Simulation summary

OH-terminated monoclinic HfO<sub>2</sub>(-111) (2.3 terminal and 2.3 bridging OH nm⁻²), reaction MoO2Cl2 → MoO2Cl* + Cl* at a full inhibitor layer of butanethiol (bound by BuSH + OH* → C4H9S* + H2O; 3.8 per nm²), less one molecule per cell,, 1.31 nm² surface unit cell by optB88-vdW//r2SCAN+rVV10 (remark: not checked against measurements; in the adsorbed product the ligand only bridges to the surface) -> reaction energy to the adsorbed products, relative to the separated reactants -1.72 eV
amorphous SiO2 with 4.1 OH per nm², reaction O-H* + Ta(NtBu)(NMe2)3 → O-Ta(NtBu)(NMe2)2* + HNMe2 (Ta(NtBu)(NMe2)3 = (tert-butylimido)tris(dimethylamido)tantalum) at a full inhibitor layer of (dimethylamino)trimethylsilane (bound by SiMe3(NMe2) + H* → SiC3H9* + C2H7N; 2.8 per nm²), 1.45 nm² cell by ωB97M-V//r2SCAN+rVV10 (remark: not checked against measurements; one patch of a glass that a learned potential made; the slab has a lower form) -> reaction energy to the adsorbed products, relative to the separated reactants 0.08 eV, E(separated products) − E(separated reactants) 0.48 eV
clean Ru(0001) surface, reaction HfCl4 → HfCl3* + Cl* at a full inhibitor layer of p-toluidine (bound by toluidine → C7H8N* + ½ H2; 1.9 per nm²), 1.57 nm² surface unit cell by rev-vdW-DF2//r2SCAN+rVV10 (remark: not checked against measurements; the inhibitors move aside, over an unknown barrier) -> reaction energy to the adsorbed products, relative to the separated reactants -1.08 eV
β-Si<sub>3</sub>N<sub>4</sub>(0001) surface terminated with 6.0 OH nm⁻² and 6.0 NH nm⁻², reaction O-H* + Ru(C6H6)(chd) → O-Ru(C6H6)(chd·H)* (Ru(C6H6)(chd) = (benzene)(1,3-cyclohexadiene)ruthenium), 1.50 nm² surface unit cell by r2SCAN+rVV10 (remark: not checked against measurements; the slab has a lower form) -> reaction energy to the adsorbed products, relative to the separated reactants -0.21 eV
amorphous WO3 with 4.1 OH per nm² (a model of tungsten's native oxide), reaction O-H* + Ru(EtCp)2 → O-Ru(EtCp)* + EtCpH (Ru(EtCp)2 = bis(ethylcyclopentadienyl)ruthenium) at a full inhibitor layer of 3-hexyne (bound by hexyne + H* → C6H11*; 2.7 per nm²), less one molecule per cell,, 1.46 nm² cell by r2SCAN+rVV10 (remark: not checked against measurements; one patch of a glass that a learned potential made) -> reaction energy to the adsorbed products, relative to the separated reactants 0.90 eV
clean W(110) surface, reaction Hf(NO3)4 → HfN4O12* (with its ring open) at a full inhibitor layer of butanethiol (bound by BuSH → C4H9S* + ½ H2; 6.1 per nm²), 1.48 nm² surface unit cell by rev-vdW-DF2//r2SCAN+rVV10 (remark: not checked against measurements; other bonds change too; the inhibitors move aside, over an unknown barrier) -> reaction energy to the adsorbed products, relative to the separated reactants -4.98 eV
hydroxylated wz-ZnO(0001) slab with a bridging OH surface density of 5.6 nm⁻², reaction [C6H6N]* + MoCl5 → Cl* + [C6H6N]MoCl4 at a full inhibitor layer of aniline (bound by aniline + OH* → C6H6N* + H2O; 4.9 per nm²), less one molecule per cell,, 1.44 nm² surface unit cell by optB88-vdW//r2SCAN+rVV10 (remark: not checked against measurements; in the adsorbed product the ligand only bridges to the surface; its electronic state is in doubt; other bonds change too; the polar slab has an unscreened field; the reference layer relaxed to a lower form) -> reaction energy to the adsorbed products, relative to the separated reactants -1.83 eV
a-Al<sub>2</sub>O<sub>3</sub> at 7.2 OH nm⁻² with surface-bound O-Ru(C<sub>6</sub>H<sub>6</sub>)(chd·H)* from the Ru(C<sub>6</sub>H<sub>6</sub>)(chd) + O-H* step that moves H onto chd, reaction Ru(C6H6)(chd·H)* + H2 → Ru(chd·H)(H2)* + C6H6 (with the co-reactant's H-H bond parted), 1.11 nm² surface unit cell by HSE06-D3(BJ)//r2SCAN+rVV10 (remark: not checked against measurements; one patch of a glass that a learned potential made; the slab has a lower form) -> E(separated products) − E(separated reactants) 0.62 eV
bare Cu(111), reaction [C2H2N3]* + Ru(tmm)(CO)3 → [C2H2N3]Ru(tmm)(CO)2* + CO (Ru(tmm)(CO)3 = tricarbonyl(trimethylenemethane)ruthenium) at a full inhibitor layer of 1,2,4-triazole (bound by triazole → C2H2N3* + ½ H2; 5.4 per nm²), less one molecule per cell,, 1.48 nm² cell by r2SCAN+rVV10 (remark: not checked against measurements) -> reaction energy to the adsorbed products, relative to the separated reactants 0.31 eV, E(separated products) − E(separated reactants) 0.57 eV
Si(110) surface with each topmost Si atom capped by one hydrogen atom, reaction Si-H* + Ge2H6 → Si-GeH2(GeH3)* + H2, 1.25 nm² surface unit cell by r2SCAN+rVV10 (remark: not checked against measurements) -> reaction energy to the adsorbed products, relative to the separated reactants -0.33 eV, E(separated products) − E(separated reactants) -0.29 eV, by-product desorption energy 0.04 eV
O-terminated TiN(111) with 1 ML O on the sites of the next N layer and H on 1/3 of the O atoms, reaction O-H* + Hf(OiPr)4 → O-Hf(OiPr)3* + iPrOH (Hf(OiPr)4 = tetraisopropoxohafnium), 1.62 nm² surface unit cell by RPBE//r2SCAN+rVV10 (remark: not checked against measurements) -> reaction energy to the adsorbed products, relative to the separated reactants 0.10 eV, E(separated products) − E(separated reactants) 0.17 eV, by-product desorption energy 0.07 eV
hydroxylated hexagonal La2O3(0001), with 10.0 OH per nm², reaction O-H* + Ru(tmm)(CO)3 → O-Ru(CO)3(tmm·H)* (Ru(tmm)(CO)3 = tricarbonyl(trimethylenemethane)ruthenium), 1.20 nm² cell by HSE06-D3(BJ)//r2SCAN+rVV10 (remark: not checked against measurements; the slab has a lower form; the surface has many forms, and lower ones may exist) -> reaction energy to the adsorbed products, relative to the separated reactants -0.32 eV